Relaxed structures from a DFT study of these cases:
- a regular Si-Si bond with added O near the interface of SiO2 on Si(001)
- a regular Si-Si bond near the interface of SiO2 on Si(001)

They can include metastable forms and reference structures, such as a clean host or a free molecule. Learned potentials proposed many of the starting structures, and made any amorphous part.

A periodic cell (H6O87Si166, charge -2), relaxed in r2SCAN:
259
Lattice="12.1738 0 0 0 12.1738 0 -0.3008 0.1299 29.8115" pbc="T T T"
Si 9.393 11.364 0.138
O 3.808 1.453 0.199
O 9.103 6.314 0.351
O 10.373 10.11 0.413
Si 11.885 7.73 0.494
Si 2.577 9.022 0.456
Si 2.271 0.962 0.559
Si 7.121 10.757 0.608
Si 5.276 2.004 0.717
Si 11.9 3.915 0.721
Si 4.247 5.532 0.676
Si 9.524 3.295 0.888
O 9.979 0.311 1.129
Si 6.588 6.595 1.318
Si 8.493 5.261 1.629
Si 2.361 11.035 1.715
Si 10.913 9.418 1.824
Si 12.088 5.918 1.917
Si 3.463 7.369 1.89
Si 7.146 8.777 1.857
Si 6.104 0.184 1.961
Si 1.12 2.476 1.958
Si 4.855 3.802 2.119
Si 9.658 1.453 2.275
Si 0.493 10.433 3.125
Si 5.359 7.942 3.193
Si 4.195 11.583 3.184
Si 2.938 3.156 3.326
Si 6.808 4.319 3.316
Si 10.177 5.588 3.273
Si 1.699 6.682 3.272
Si 9.025 9.109 3.251
Si 7.801 0.727 3.479
Si 11.587 1.841 3.474
Si 3.543 1.233 4.584
Si 6.016 6.132 4.612
Si 1.086 8.585 4.55
Si 4.744 9.772 4.628
Si 8.433 10.957 4.643
Si 10.836 3.751 4.656
Si 2.35 4.944 4.716
Si 9.609 7.354 4.701
Si 12.105 12.127 4.705
Si 7.16 2.53 4.791
Si 1.76 0.614 6.014
Si 5.324 1.84 6.039
Si 0.491 4.34 6.026
Si 4.208 5.543 6.023
Si 7.779 6.746 6.046
Si 11.47 7.993 5.993
Si 2.907 9.179 5.974
Si 6.58 10.371 5.999
Si 10.239 11.572 6.034
Si 9.042 3.097 6.061
Si 1.113 2.474 7.348
Si 9.653 1.253 7.379
Si 4.752 3.69 7.374
Si 8.422 4.924 7.402
Si 12.078 6.165 7.374
Si 3.55 7.363 7.36
Si 7.19 8.568 7.396
Si 10.851 9.771 7.41
Si 2.333 10.972 7.381
Si 5.978 12.191 7.373
Si 7.808 0.653 8.725
Si 11.475 1.869 8.736
Si 2.934 3.086 8.726
Si 6.585 4.288 8.742
Si 10.259 5.535 8.743
Si 1.735 6.744 8.731
Si 4.157 11.576 8.74
Si 5.371 7.949 8.751
Si 9.018 9.161 8.765
Si 0.505 10.404 8.755
Si -0.097 0.064 10.116
Si 3.545 1.253 10.083
Si 7.218 2.475 10.106
Si 10.884 3.707 10.103
Si 2.351 4.911 10.099
Si 5.971 6.105 10.122
Si 9.622 7.319 10.129
Si 1.105 8.559 10.089
Si 4.765 9.77 10.112
Si 8.419 11.013 10.099
Si 5.376 1.854 11.439
Si 2.931 9.143 11.443
Si 1.732 0.664 11.477
Si 9.046 3.114 11.463
Si 0.554 4.285 11.47
Si 4.153 5.5 11.51
Si 7.798 6.688 11.503
Si 11.464 7.936 11.455
Si 6.591 10.405 11.457
Si 10.241 11.636 11.459
Si 5.978 0.058 12.826
Si 9.665 1.308 12.822
Si 4.793 3.644 12.844
Si -0.046 6.111 12.809
Si 7.172 8.556 12.787
Si 10.819 9.775 12.771
Si 2.316 10.966 12.769
Si 1.175 2.488 12.889
Si 8.434 4.875 12.918
Si 3.518 7.35 12.852
Si 8.976 9.2 14.121
Si 0.487 10.328 14.098
Si 4.125 11.555 14.136
Si 7.815 0.753 14.162
Si 11.487 1.906 14.215
Si 10.347 5.519 14.19
Si 5.36 7.979 14.169
Si 3.042 3.012 14.288
Si 6.565 4.228 14.28
Si 1.725 6.7 14.255
Si 9.71 7.406 15.444
Si 8.358 11.068 15.436
Si -0.112 12.156 15.429
Si 5.967 6.165 15.499
Si 3.577 1.102 15.639
Si 10.923 3.719 15.639
Si 2.5 4.894 15.604
Si 1.042 8.548 15.57
Si 4.757 9.781 15.558
Si 7.144 2.395 15.754
Si 7.936 6.583 16.658
Si 10.265 11.439 16.728
Si 1.763 0.098 16.819
Si 2.821 9.351 16.84
Si 6.43 10.924 16.774
Si 8.893 3.554 16.888
Si 0.687 4.321 16.932
Si 11.24 8.469 16.894
Si 5.533 1.039 17.004
Si 4.298 5.574 17.032
O 8.294 5.063 17.16
O 10.719 9.961 17.282
O 2.312 10.819 17.352
O 0.416 5.778 17.618
H 4.788 4.353 17.743
H 10.016 0.149 17.899
O 7.829 7.613 17.925
O 1.248 0.759 18.223
O 1.059 3.352 18.203
O 3.059 8.422 18.194
O 6.877 10.158 18.177
O 9.263 3.095 18.425
O 11.347 7.846 18.407
Si 4.135 7.296 18.681
Si 11.723 6.349 18.849
Si 7.017 8.677 18.817
O 10.387 5.469 19.005
O 5.526 8.08 18.995
Si 1.591 2.088 19.054
Si 4.617 1.319 19.21
O 3.202 2.159 19.256
Si 9.685 4.143 19.594
O 4.357 11.996 19.84
O 5.628 2.125 20.197
O 0.432 6.337 20.184
O 3.723 6.72 20.177
O 7.832 8.822 20.202
O 8.398 4.626 20.415
O 0.803 1.994 20.468
O 10.766 3.422 20.522
H 2.174 10.97 20.636
O 6.071 5.712 20.807
O 10.613 0.875 21.134
O 8.012 1.442 21.052
H 2.441 7.933 21.12
O 8.776 11.127 21.144
Si 3.493 11.392 21.1
Si 11.553 2.204 21.201
Si 4.727 6.367 21.427
Si 6.57 2.011 21.505
Si 7.28 4.911 21.518
Si 8.147 9.687 21.529
Si 9.135 0.438 21.646
Si 0.574 6.914 21.681
O 1.744 8.021 21.781
O 4.235 10.137 21.808
O 6.756 3.498 22.118
O 11.364 7.608 22.117
O 3.351 0.403 22.2
O 5.104 7.718 22.219
O 6.761 9.844 22.329
O 4.05 5.27 22.399
O 9.203 8.96 22.485
O 5.888 1.05 22.629
O 0.848 5.621 22.618
O 11.794 2.635 22.742
O 7.805 5.831 22.742
Si 5.292 9.264 22.655
Si 4.367 1.141 23.215
O 3.98 2.702 23.198
O 9.98 4.535 23.205
Si 10.39 8.203 23.246
O 9.041 0.566 23.256
Si 3.93 4.239 23.647
Si 11.02 3.494 23.879
Si 8.96 5.614 23.858
O 9.744 6.999 24.125
Si 1.126 5.289 24.17
O 11.217 9.177 24.238
O 2.486 4.454 24.327
O 5.115 9.386 24.265
O 11.303 0.202 24.45
Si 9.858 0.907 24.604
O 4.264 0.428 24.67
O -0.073 4.344 24.735
O 10.137 2.493 24.791
O 5.078 4.508 24.759
O 1.713 11.958 24.941
O 1.254 6.685 24.958
O 8.355 5.04 25.222
O 4.867 7.032 25.239
Si 5.537 8.473 25.548
Si 0.237 12.126 25.591
O 7.155 8.433 25.75
Si 3.103 12.239 25.747
O 9.041 0.352 25.858
Si 11.206 9.351 25.862
Si 5.007 5.595 25.969
O 9.652 9.317 26.265
O -0.225 10.732 26.301
Si 1.217 7.354 26.436
O 0.323 1.278 26.546
O -0.196 8.115 26.55
O 2.385 8.463 26.563
O 2.917 1.345 26.721
O 3.35 10.961 26.688
Si 7.84 5.053 26.755
O 6.366 5.718 26.82
Si 8.151 9.151 26.831
O 3.746 5.209 26.885
O 4.919 8.993 26.947
O 7.567 10.655 27.016
O 7.551 3.542 27.225
Si 8.31 12.083 27.223
Si 3.413 9.47 27.307
Si 1.562 1.881 27.45
O 1.733 3.501 27.523
O 1.382 6.142 27.501
O 8.944 5.861 27.616
O 7.24 1.022 27.681
Si 2.444 4.943 27.812
O 8.25 8.291 28.202
Si 7.294 2.474 28.411
O 9.399 11.917 28.399
Si 9.177 7.038 28.74
O 1.279 1.192 28.882
O 10.708 7.565 28.929
O 3.149 9.451 28.893
H -0.138 4.252 29.125
O 5.891 2.608 29.222
H 6.034 10.679 29.177
O 2.929 5.05 29.342
O 8.572 2.647 29.373
O 5.348 6.28 29.796
O 0.824 8.543 29.759

A periodic cell (H6O87Si166), relaxed in r2SCAN:
259
Lattice="12.1738 0 0 0 12.1738 0 -0.3008 0.1299 29.8115" pbc="T T T"
O 1.077 8.34 0
Si 9.333 11.255 0.129
O 3.82 1.405 0.201
O 5.865 6.033 0.223
Si 2.548 8.977 0.433
O 10.371 10.055 0.431
Si 2.268 0.942 0.532
Si 11.824 7.684 0.55
Si 7.09 10.559 0.631
Si 5.3 1.941 0.685
Si 4.372 5.522 0.731
Si 11.874 3.897 0.764
Si 7.308 6.504 0.883
Si 9.53 3.262 0.965
O 9.878 0.24 1.106
Si 2.332 11 1.69
Si 6.104 0.085 1.924
Si 3.487 7.344 1.896
Si 10.899 9.396 1.861
Si 1.092 2.416 1.964
Si 12.06 5.882 1.969
Si 7.159 8.585 1.954
Si 4.78 3.696 2.121
Si 8.333 4.869 2.187
Si 9.65 1.367 2.277
Si 0.492 10.401 3.142
Si 4.168 11.563 3.164
Si 1.71 6.639 3.288
Si 5.305 7.992 3.295
Si 9.036 9.062 3.314
Si 2.881 3.104 3.353
Si 10.222 5.541 3.412
Si 7.779 0.664 3.465
Si 11.574 1.764 3.484
Si 6.567 4.21 3.524
Si 3.521 1.194 4.602
Si 1.088 8.549 4.56
Si 10.868 3.667 4.716
Si 2.333 4.904 4.738
Si 5.963 6.156 4.695
Si 4.728 9.798 4.657
Si 8.431 10.925 4.673
Si 12.109 12.076 4.734
Si 9.629 7.331 4.778
Si 7.165 2.416 4.865
Si 1.754 0.576 6.045
Si 11.495 7.963 6.041
Si 2.9 9.145 5.991
Si 6.582 10.344 6.029
Si 5.292 1.791 6.082
Si 9.048 3.052 6.101
Si 0.503 4.288 6.077
Si 4.163 5.512 6.071
Si 7.784 6.717 6.086
Si 10.242 11.533 6.058
Si 9.655 1.206 7.415
Si 1.123 2.431 7.39
Si 4.749 3.658 7.412
Si 8.412 4.883 7.436
Si 12.079 6.124 7.411
Si 3.535 7.342 7.402
Si 7.183 8.539 7.433
Si 10.854 9.741 7.443
Si 2.334 10.942 7.412
Si 5.965 12.155 7.418
Si 7.808 0.617 8.755
Si 11.476 1.835 8.766
Si 2.933 3.055 8.767
Si 6.58 4.254 8.778
Si 10.252 5.505 8.77
Si 1.727 6.711 8.773
Si 5.364 7.919 8.787
Si 9.02 9.126 8.795
Si 0.507 10.373 8.784
Si 4.151 11.539 8.78
Si 3.546 1.222 10.113
Si 7.217 2.439 10.131
Si 10.88 3.674 10.125
Si 2.35 4.881 10.132
Si 1.101 8.531 10.12
Si 4.764 9.737 10.148
Si 8.417 10.977 10.124
Si -0.092 12.207 10.141
Si 5.966 6.075 10.151
Si 9.618 7.287 10.157
Si 1.732 0.639 11.503
Si 5.378 1.824 11.463
Si 9.045 3.086 11.484
Si 0.548 4.258 11.494
Si 4.15 5.476 11.538
Si 7.795 6.661 11.527
Si 11.459 7.909 11.481
Si 2.928 9.115 11.471
Si 6.593 10.373 11.484
Si 10.242 11.604 11.478
Si 9.666 1.279 12.836
Si -0.048 6.086 12.83
Si 7.173 8.528 12.814
Si 10.815 9.748 12.795
Si 2.317 10.942 12.793
Si 5.981 12.202 12.845
Si 1.175 2.463 12.909
Si 4.795 3.619 12.863
Si 8.429 4.848 12.936
Si 3.517 7.326 12.879
Si 8.975 9.175 14.147
Si 0.485 10.307 14.115
Si 7.817 0.726 14.173
Si 11.485 1.879 14.225
Si 10.34 5.498 14.202
Si 5.359 7.957 14.193
Si 4.129 11.532 14.152
Si 3.043 2.991 14.301
Si 6.562 4.209 14.297
Si 1.723 6.678 14.272
Si -0.111 12.137 15.445
Si 5.965 6.143 15.521
Si 9.707 7.381 15.467
Si 8.36 11.05 15.455
Si 3.588 1.084 15.645
Si 10.921 3.696 15.637
Si 2.506 4.873 15.613
Si 1.038 8.528 15.583
Si 4.761 9.764 15.575
Si 7.142 2.372 15.755
Si 7.934 6.562 16.685
Si 10.267 11.421 16.749
Si 1.773 0.091 16.824
Si 2.817 9.337 16.845
Si 6.433 10.912 16.794
Si 8.892 3.525 16.879
Si 0.682 4.309 16.925
Si 11.241 8.445 16.915
Si 5.537 1.035 17.016
Si 4.293 5.557 17.05
O 8.287 5.031 17.153
O 10.718 9.939 17.285
O 2.311 10.807 17.347
O 0.405 5.779 17.575
H 4.781 4.332 17.752
H 10.019 0.132 17.918
O 7.83 7.588 17.951
O 1.279 0.766 18.219
O 1.044 3.354 18.203
O 3.049 8.409 18.192
O 6.887 10.141 18.185
O 9.272 3.051 18.402
O 11.35 7.824 18.424
Si 4.127 7.292 18.687
Si 11.726 6.317 18.835
Si 7.018 8.662 18.837
O 10.394 5.43 18.966
O 5.519 8.076 18.989
Si 1.602 2.1 19.054
Si 4.625 1.356 19.219
O 3.214 2.204 19.246
Si 9.682 4.112 19.567
O 4.34 12.036 19.827
O 5.647 2.143 20.205
O 0.45 6.272 20.159
O 3.698 6.722 20.174
O 7.827 8.822 20.223
O 8.372 4.605 20.342
O 0.81 1.983 20.459
O 10.755 3.395 20.502
H 2.144 11.053 20.647
O 6.053 5.726 20.755
O 8.042 1.501 21.088
H 2.398 8.011 21.08
O 8.722 11.165 21.138
Si 3.487 11.418 21.088
O 10.625 0.868 21.176
Si 11.563 2.199 21.194
Si 4.716 6.366 21.409
Si 6.589 2.057 21.519
Si 7.278 4.942 21.454
Si 8.14 9.709 21.54
Si 0.561 6.921 21.631
Si 9.132 0.454 21.669
O 1.667 8.094 21.7
O 4.233 10.114 21.69
O 11.303 7.549 22.024
O 6.755 3.555 22.113
O 3.406 0.38 22.243
O 5.094 7.714 22.207
O 4.056 5.26 22.381
O 6.752 9.831 22.35
O 9.24 9.039 22.492
O 0.898 5.686 22.622
O 7.847 5.903 22.625
Si 5.259 9.273 22.6
O 5.919 1.106 22.657
O 11.839 2.684 22.712
O 10.034 4.613 23.118
Si 4.4 1.161 23.245
O 3.957 2.709 23.232
Si 10.419 8.21 23.189
O 9.043 0.548 23.288
Si 3.93 4.257 23.646
Si 11.046 3.562 23.816
Si 8.973 5.657 23.76
O 9.732 7.043 24.101
O 11.377 9.12 24.135
Si 1.137 5.343 24.174
O 4.988 9.447 24.196
O 11.354 0.303 24.417
O 2.506 4.526 24.353
Si 9.898 0.986 24.581
O 4.327 0.469 24.716
O 10.129 2.58 24.71
O -0.063 4.387 24.712
O 5.089 4.538 24.749
O 1.771 12.055 24.932
O 1.203 6.722 25
O 8.297 5.005 25.066
O 4.849 7.083 25.175
Si 5.473 8.548 25.459
O 7.103 8.563 25.578
Si 0.284 12.208 25.553
Si 11.245 9.421 25.731
Si 3.142 0.136 25.772
O 9.168 0.515 25.922
Si 5.021 5.661 25.919
O 9.642 9.546 25.916
O -0.168 10.781 26.21
O 0.361 1.351 26.535
Si 1.155 7.418 26.456
O 2.302 8.558 26.534
Si 8.16 9.358 26.524
Si 7.869 5.133 26.613
O 11.896 8.184 26.572
O 2.956 1.427 26.741
O 6.402 5.811 26.742
O 7.518 10.826 26.773
O 3.327 11.039 26.75
O 3.778 5.3 26.877
O 4.87 9.03 26.886
Si 8.31 12.182 27.172
O 7.61 3.68 27.266
O 9.051 6.039 27.279
Si 3.372 9.513 27.278
Si 1.591 1.961 27.444
O 1.777 3.583 27.585
O 1.409 6.233 27.552
O 7.277 1.136 27.673
Si 2.495 5.037 27.823
O 8.403 8.563 27.909
Si 7.31 2.58 28.406
Si 9.097 7.194 28.426
O 9.296 11.825 28.401
O 1.281 1.25 28.872
O 3.111 9.407 28.875
O 10.561 7.457 29.067
O 5.897 2.652 29.228
H -0.217 4.234 29.154
H 6.014 10.477 29.19
O 3.065 5.155 29.339
O 8.55 2.741 29.421
O 8.111 6.605 29.528

A periodic cell (H6O87Si166, charge +2), relaxed in r2SCAN:
259
Lattice="12.1738 0 0 0 12.1738 0 -0.3008 0.1299 29.8115" pbc="T T T"
O 1.079 8.339 0.015
Si 9.346 11.253 0.116
O 3.822 1.409 0.222
O 5.867 6.03 0.231
Si 2.553 8.978 0.415
O 10.37 10.041 0.432
Si 2.268 0.953 0.517
Si 11.822 7.678 0.536
Si 7.096 10.565 0.615
Si 5.308 1.946 0.673
Si 4.368 5.524 0.712
Si 11.87 3.901 0.754
Si 7.309 6.51 0.881
Si 9.522 3.26 0.957
O 9.893 0.228 1.11
Si 2.332 11.004 1.702
Si 6.108 0.083 1.924
Si 3.49 7.348 1.904
Si 10.894 9.392 1.862
Si 1.085 2.425 1.968
Si 12.06 5.88 1.983
Si 7.153 8.597 1.957
Si 4.778 3.7 2.125
Si 8.334 4.866 2.187
Si 9.651 1.359 2.269
Si 0.493 10.395 3.136
Si 4.173 11.565 3.159
Si 2.882 3.104 3.349
Si 1.712 6.641 3.285
Si 5.305 7.995 3.295
Si 9.034 9.057 3.311
Si 10.219 5.539 3.414
Si 7.781 0.66 3.462
Si 11.569 1.768 3.483
Si 6.566 4.213 3.522
Si 3.53 1.194 4.609
Si 1.093 8.553 4.572
Si 10.866 3.666 4.73
Si 2.327 4.901 4.747
Si 5.957 6.156 4.704
Si 4.731 9.803 4.664
Si 8.436 10.924 4.68
Si 12.112 12.077 4.734
Si 9.626 7.332 4.784
Si 7.171 2.413 4.865
Si 1.754 0.575 6.043
Si 11.495 7.963 6.042
Si 2.905 9.149 5.996
Si 6.585 10.345 6.03
Si 5.296 1.797 6.084
Si 9.047 3.053 6.107
Si 0.501 4.289 6.084
Si 4.16 5.508 6.075
Si 7.784 6.715 6.089
Si 10.245 11.536 6.059
Si 9.656 1.207 7.424
Si 1.124 2.427 7.397
Si 4.748 3.656 7.423
Si 8.41 4.883 7.444
Si 12.076 6.127 7.42
Si 3.536 7.342 7.407
Si 7.183 8.541 7.439
Si 10.858 9.743 7.447
Si 2.34 10.946 7.42
Si 5.972 12.16 7.423
Si 7.807 0.619 8.76
Si 11.475 1.838 8.77
Si 2.933 3.051 8.772
Si 6.582 4.254 8.784
Si 10.253 5.504 8.775
Si 1.73 6.711 8.775
Si 5.366 7.917 8.791
Si 9.021 9.13 8.795
Si 0.507 10.378 8.787
Si 4.152 11.547 8.783
Si 3.55 1.223 10.126
Si 7.218 2.441 10.139
Si 10.88 3.675 10.132
Si 2.348 4.879 10.134
Si 1.105 8.533 10.118
Si 4.768 9.742 10.148
Si 8.421 10.981 10.127
Si -0.089 12.21 10.145
Si 5.967 6.074 10.155
Si 9.615 7.291 10.155
Si 1.729 0.642 11.508
Si 5.38 1.827 11.47
Si 9.048 3.086 11.488
Si 0.552 4.256 11.498
Si 4.155 5.471 11.539
Si 7.798 6.663 11.532
Si 11.459 7.911 11.479
Si 2.927 9.118 11.475
Si 6.592 10.379 11.487
Si 10.239 11.612 11.479
Si 9.668 1.282 12.842
Si -0.046 6.09 12.822
Si 7.171 8.531 12.808
Si 10.818 9.752 12.783
Si 2.318 10.945 12.796
Si 1.178 2.464 12.916
Si 4.795 3.62 12.87
Si 8.429 4.849 12.936
Si 3.522 7.323 12.87
Si 5.985 12.206 12.851
Si 8.976 9.185 14.148
Si 0.476 10.312 14.122
Si 7.817 0.732 14.178
Si 11.486 1.885 14.227
Si 10.348 5.497 14.206
Si 5.361 7.959 14.201
Si 4.126 11.536 14.156
Si 3.047 2.99 14.309
Si 6.57 4.209 14.303
Si 1.728 6.674 14.275
Si 9.71 7.386 15.448
Si -0.114 12.145 15.449
Si 5.965 6.141 15.518
Si 8.357 11.053 15.454
Si 10.927 3.699 15.642
Si 2.516 4.875 15.616
Si 1.036 8.525 15.568
Si 4.76 9.769 15.57
Si 3.593 1.085 15.653
Si 7.141 2.373 15.763
Si 7.939 6.569 16.695
Si 1.771 0.097 16.831
Si 6.428 10.921 16.804
Si 10.263 11.431 16.758
Si 8.896 3.527 16.888
Si 0.688 4.318 16.938
Si 11.236 8.448 16.927
Si 2.812 9.336 16.855
Si 5.537 1.042 17.031
O 8.291 5.037 17.136
Si 4.303 5.557 17.062
O 10.723 9.945 17.272
O 2.304 10.806 17.337
O 0.409 5.793 17.568
H 4.789 4.32 17.742
H 10.013 0.134 17.93
O 7.836 7.603 17.945
O 1.277 0.776 18.218
O 1.047 3.36 18.205
O 3.047 8.4 18.184
O 6.891 10.147 18.183
O 9.27 3.053 18.404
O 11.338 7.822 18.423
Si 4.131 7.292 18.701
Si 11.729 6.315 18.842
Si 7.022 8.671 18.846
O 10.4 5.42 18.95
O 5.522 8.084 18.971
Si 1.604 2.106 19.064
Si 4.621 1.359 19.239
O 3.216 2.213 19.239
Si 9.687 4.112 19.576
O 4.328 12.035 19.822
O 5.649 2.144 20.21
O 0.456 6.279 20.157
O 3.703 6.726 20.18
O 7.83 8.828 20.225
O 8.375 4.616 20.336
O 0.815 1.985 20.464
O 10.765 3.397 20.5
H 2.14 11.051 20.657
O 6.055 5.73 20.751
O 8.046 1.506 21.081
H 2.409 8.024 21.107
O 8.722 11.169 21.135
Si 3.485 11.415 21.095
O 10.627 0.869 21.172
Si 11.566 2.199 21.202
Si 4.722 6.365 21.419
Si 6.597 2.06 21.525
Si 7.282 4.948 21.454
Si 8.143 9.716 21.547
Si 0.565 6.926 21.636
Si 9.134 0.457 21.668
O 1.66 8.108 21.705
O 4.237 10.109 21.684
O 11.302 7.546 22.02
O 6.762 3.56 22.111
O 3.417 0.38 22.245
O 5.099 7.714 22.21
O 4.061 5.259 22.385
O 6.754 9.835 22.352
O 9.245 9.044 22.493
O 0.907 5.687 22.618
O 7.852 5.912 22.62
Si 5.262 9.275 22.603
O 5.927 1.109 22.66
O 11.839 2.685 22.717
O 10.036 4.616 23.116
Si 4.408 1.163 23.248
O 3.96 2.709 23.233
Si 10.423 8.211 23.188
O 9.042 0.556 23.285
Si 3.932 4.255 23.65
Si 11.047 3.567 23.819
Si 8.978 5.663 23.755
O 9.736 7.048 24.103
O 11.383 9.121 24.133
Si 1.141 5.344 24.171
O 4.989 9.449 24.198
O 11.35 0.304 24.417
O 2.51 4.528 24.359
Si 9.896 0.993 24.578
O 4.332 0.472 24.721
O 10.13 2.585 24.715
O -0.061 4.393 24.712
O 5.091 4.536 24.755
O 1.772 12.063 24.931
O 1.208 6.724 24.998
O 8.296 5.011 25.061
O 4.851 7.083 25.182
Si 5.476 8.548 25.458
Si 0.283 12.21 25.548
O 7.105 8.559 25.579
Si 11.249 9.426 25.725
Si 3.144 0.142 25.769
O 9.159 0.521 25.918
Si 5.024 5.659 25.92
O 9.646 9.551 25.915
O -0.164 10.783 26.21
Si 1.154 7.423 26.448
O 0.356 1.353 26.535
O 2.301 8.563 26.537
Si 8.165 9.354 26.517
Si 7.867 5.123 26.604
O 11.896 8.188 26.574
O 2.957 1.434 26.744
O 6.403 5.801 26.753
O 7.522 10.818 26.786
O 3.326 11.05 26.757
O 3.783 5.302 26.887
O 4.873 9.035 26.887
Si 8.314 12.176 27.165
O 7.612 3.664 27.251
O 9.048 6.015 27.296
Si 3.375 9.521 27.265
Si 1.587 1.969 27.429
O 1.769 3.59 27.588
O 1.408 6.243 27.556
O 7.275 1.118 27.692
Si 2.49 5.043 27.811
O 8.412 8.555 27.905
Si 7.311 2.574 28.391
Si 9.1 7.186 28.417
O 9.31 11.827 28.397
O 1.28 1.267 28.871
O 3.115 9.413 28.874
O 10.569 7.443 29.062
O 5.899 2.657 29.225
H -0.209 4.241 29.15
H 6.006 10.478 29.186
O 3.054 5.16 29.34
O 8.544 2.743 29.421
O 8.13 6.622 29.552
